At the r2SCAN, with independent particles level, MoFe2B2 [P4/mbm] (gap: HSE06) shows an absorber thickness for OD = 3 at λ = 193 nm of 49 nm, an optical constant n of the film at a wavelength of 193 nm of 1.93 and an optical constant k of the film at 193 nm of 2.17.

At the MPB, on r2SCAN with the gap of HSE06 level, HfSeS [R3m] (remark: the shortest wavelength that was tried) shows a shortest anomalous-dispersion wavelength λ_min of a waveguide of 1290 nm.

At the r2SCAN+rVV10 level, the (10-2) facet of CsNdCuTe3 [P21/m] shows a surface energy σ of 0.37 J/m2.

According to DFT (r2SCAN), Zr5Al2SiN [Cc] has a line resistivity at 8 nm linewidth and 300 K (square cross-section, r2SCAN with any spin-orbit coupling correction) of 144.6 μΩ-cm, an electron Drude lifetime τD at T = 300 K from r2SCAN, with spin–orbit correction if any of 4.6 fs, a phonon-limited resistivity at 77 K from the Ziman formula (r2SCAN, including any spin-orbit correction) of 42.15 μΩ-cm, a r2SCAN plasma energy including any spin-orbit correction of 2.26 eV, a phonon-limited TCR at 300 K (r2SCAN, including any SOC correction) of 0.351 % per K and a resistivity anisotropy ρ_max/ρ_min (r2SCAN, with any spin-orbit correction) of 2.33.

According to r2SCAN+DMFT at 600 K with a fixed double counting, paramagnetic, with an assumed rate for phonons, CrMnSi4 [P6222] (double counting: fixed, bands: r2scan, kelvin: 600) (remark: with mostly assumed scattering) has a DMFT-calculated specific electrical resistance at 600 K of 166 μΩ-cm and a thermopower at 600 K from DMFT of -9 uV/K.

According to hybrid DFT (HSE06), Ga2GeSe [P-4m2] has a formation energy of -0.33 eV atom⁻¹.

According to hybrid DFT (HSE06), Y(O2)F [P-6m2] has a computed VBM–CBM gap of 4.93 eV.

At the r2SCAN+rVV10 level, ZnSnN2 [P-4m2] (temperature: 300) shows a lattice thermal conductivity along the most conductive direction at 300 K (BTE, r2SCAN) of 70.53 W m⁻¹ K⁻¹, a Tr(κL)/3 of the isotopically pure material at 300 K (BTE, r2SCAN functional) of 80.05 W m⁻¹ K⁻¹, a 4ph scattering rate Γ_4ph normalised by the total rate for heat-carrying modes at 300 K (BTE with r2SCAN force constants) of 5.7 %, a Λ50 at 300 K (phonon BTE, r2SCAN) of 169.8 nm, a lattice thermal conductivity along the a axis at 300 K from the Boltzmann transport equation with r2SCAN of 70.53 W m⁻¹ K⁻¹ and a κ_lat,b (300 K, BTE, r2SCAN) of 70.53 W m⁻¹ K⁻¹.

Experiment gives CaCO3 (Pnma) a density of 2.947 g/cm³ (aragonite, pure). Experiment gives CaCO3 (R-3c) a cohesive energy of 2849.3 kJ/mol (298 K, enthalpy of atomisation at 298.15 K). At the DFT (r2SCAN) level, aragonite CaCO3 [Pnma] shows a mass density of 2.97 g/cm³, an E_hull (compound itself excluded from the hull) of -223 meV/atom and a cohesive energy (E_coh) of 6.08 eV atom⁻¹.

At the DFT (r2SCAN) level, YMoN3 [C2/c] shows a computed VBM–CBM gap of 2.31 eV.

At the DFT (r2SCAN) level, the (001) facet of Bi3Ti3O11 [P2/c] shows a surface energy σ of 0.68 J/m2.

At the r2SCAN+U, of the electrons alone, at long wavelengths level, Ta2W2O11 [C2/m] shows a double refraction of 0.090 and a RI of 2.258.

According to r2SCAN+U, Ni5O7 [C2/m] has a volume of 10.0 Å^3/atom.

At the DFT (r2SCAN) level, rosiaite-type strontium metaantimonate shows a G of 50 GPa and a Young's modulus (Y) of 130 GPa.

According to r2SCAN+rVV10, Rb6PdH2 [C2/m] has a G of 2 GPa and a Young's modulus (Y) of 4 GPa.

According to DFT (r2SCAN), La2LuTh4N7 [P1] has a computed VBM–CBM gap of 0.00 eV.